Task: estimate the r²SCAN+rVV10 result for Ta<sub>7</sub>S<sub>12</sub> [C2/m].
Answer: volume 19 A^3/atom